DFT results

When Nb$_{8}$Tl [Fmmm] is calculated with r²SCAN+D3(BJ), the volume is 18.2 Å³/atom.

When HfVCSi [Pmn2$_{1}$] is calculated with PET-MAD-S 1.6 (machine-learned potential), the lowest optical phonon at the zone centre (negative if imaginary) is 104.0 cm⁻¹.